Formula  Case  Functional  Electron affinity [eV]
HfSnS4  sheet  DFT-r2SCAN  6.2